{"compound": "the reaction Mo(CH2CHCH2)Cp(CO)2* + H* → Mo(CH2CHCH2)(CO)2* + CpH* on Mo(110) precovered with 11.4 H per nm²", "system": "1.75 nm² cell", "method": "RPBE//rev-vdW-DF2", "remark": "the barrier may be too high, as the path starts above the reactants' lowest state; only an estimate, as no saddle converged; the clean surface's cell may differ in width; the clean surface's value is doubtful; it binds differently on the clean surface", "ΔE_TS relative to the clean surface (gas-phase reference for both) [eV]": 1.65}
{"compound": "bond cleavage in N2O* to yield NO* and N* on Ir(111) with an acetylacetonate adlayer of 3.1 ligands nm⁻²", "system": "1.61 nm² cell, acac: acetylacetonate", "method": "RPBE//rev-vdW-DF2", "remark": "the layer has a lower arrangement that the search missed; the barrier may be far too high, as the path may not begin at the reactant's lowest pose; the search may have missed a lower arrangement of the layer; the clean surface's cell may differ in width", "ΔE_TS relative to the clean surface (gas-phase reference for both) [eV]": 0.77}
{"compound": "reaction HCOOH* → CHOH* + O* on Ru(0001) precovered with 1.3 DMBD per nm²", "system": "1.59 nm² cell, dmbd: 2,3-dimethylbutadiene", "method": "RPBE//rev-vdW-DF2", "remark": "the clean surface's cell may differ in width", "ΔE_TS relative to the clean surface (gas-phase reference for both) [eV]": 0.09}
{"compound": "formation of COOH* and H* from HCOOH* on the Rh(111) slab with Cp preadsorbed at a surface density of 1.9 nm⁻²", "system": "1.57 nm² cell", "method": "r²SCAN+rVV10//rev-vdW-DF2", "remark": "the same calculation in rev-vdW-DF2 missed its lab check on clean surfaces' barriers; the slab's lower magnetic state isn't used; the clean surface's cell may differ in width; the clean surface's value is doubtful", "ΔE_TS relative to the clean surface (gas-phase reference for both) [eV]": 0.03}
{"compound": "O loss from MoOBr* to give MoBr* and O* on the Si-terminated (110) facet of Mo3Si already carrying 17.7 Si adatoms per nm²", "system": "1.35 nm² cell", "method": "RPBE//rev-vdW-DF2", "remark": "the saddle has no imaginary mode on a rigid slab; the search may have missed a lower arrangement of the layer", "ΔE_TS relative to the clean surface (gas-phase reference for both) [eV]": -0.40}
{"compound": "reaction SiH2Cl2* → SiHCl2* + H* on Si-terminated PtSi(011) (axes b < a < c) precovered with 15.8 Si per nm²", "system": "1.58 nm² cell", "method": "RPBE//rev-vdW-DF2", "remark": "the search may have missed a lower arrangement of the layer; it binds differently on the clean surface", "ΔE_TS relative to the clean surface (gas-phase reference for both) [eV]": 0.34}
{"compound": "the reaction RhCl3* → RhCl2* + Cl* on Si-terminated MnP-type RhSi(011) (axes b < a < c) precovered with 7.6 Cl per nm²", "system": "1.58 nm² cell", "method": "optB88-vdW//rev-vdW-DF2", "remark": "the same calculation in rev-vdW-DF2 missed its lab check on clean surfaces' barriers; the layer rearranges into a higher form than its reference, and a lower one may exist", "ΔE_TS relative to the clean surface (gas-phase reference for both) [eV]": 2.08}
{"compound": "reaction SiH3CH3* → CH3* + SiH3* on Ru/Si-terminated CsCl-type RuSi(110) precovered with 13.4 O per nm²", "system": "0.97 nm² cell", "method": "r²SCAN+rVV10//rev-vdW-DF2", "remark": "the same calculation in rev-vdW-DF2 missed its lab check on clean surfaces' barriers; the layer has a lower arrangement that the search missed; the surface itself rearranges; counts from the reactant's rearranged layer; the top may be too high, as its layer is in a higher form than the reactant's; may include a further rebuilding of the surface; it binds differently on the clean surface", "ΔE_TS relative to the clean surface (gas-phase reference for both) [eV]": 3.98}
{"compound": "dissociation of adsorbed SiHCl3 into SiHCl2* and Cl* on the Ni/Si-terminated (111) surface of NiSi at a Cp precoverage of 1.9 nm⁻²", "system": "1.54 nm² cell", "method": "rev-vdW-DF2", "remark": "this method missed its lab check on clean surfaces' barriers; the surface itself rearranges; the layer rearranges into a higher form than its reference, and a lower one may exist; a lower path, on which other bonds change too, may exist; the clean surface was searched harder than the layer; the saddle is mainly another motion than the bond's breaking; the clean surface's cell may differ in width", "ΔE_TS relative to the clean surface (gas-phase reference for both) [eV]": 0.24}
{"compound": "the reaction H2* + F* → HF* + H* on Al/Rh-terminated RhAl(110) precovered with 9.9 F per nm²", "system": "1.01 nm² cell", "method": "rev-vdW-DF2", "remark": "this method missed its lab check on clean surfaces' barriers; the layer has a lower arrangement that the search missed; the barrier may be too high, as the path starts above the reactants' lowest state; the surface itself rearranges; the search may have missed a lower arrangement of the layer; may include a further rebuilding of the surface; only an estimate, as no saddle converged; the clean surface's value is doubtful; it binds differently on the clean surface", "ΔE_TS relative to the clean surface (gas-phase reference for both) [eV]": 0.30}